| formula | space group | system | method | E_form [eV/atom] |
|---|---|---|---|---|
| CuGaTeS | Cc | - | r2SCAN meta-GGA | -0.5 |
| Bi6Pb5Ti9Cs2 | R3m | - | r2SCAN+rVV10 | -0.3 |
| CsBe2ScAl6V2O18 | R-3m | - | r2SCAN meta-GGA | -3.1 |
| Lu7As3Se6 | P-31m | - | r2SCAN meta-GGA | -1.9 |
| chalcopyrite-type SnZnSb2 | - | - | HSE06+D3 | 0.0 |
| Sn3In3Au6Mg3Li7Na2 | P3m1 | - | r2SCAN+rVV10 | -0.5 |
| Nb5SbSe3 | P4_2/m | no spin | r2SCAN+rVV10 | -0.7 |
| GaGe2As | Pmn2_1 | - | r2SCAN meta-GGA | -0.2 |
| Lu2N | P-6m2 | - | r2SCAN meta-GGA | -1.3 |
| GaZr2Hf | P4/mmm | - | r2SCAN meta-GGA | -0.3 |
| Al2Pt5Ge | Pbam | - | r2SCAN meta-GGA | -0.7 |
| KSe4S5 | P-1 | - | r2SCAN+rVV10 | -0.2 |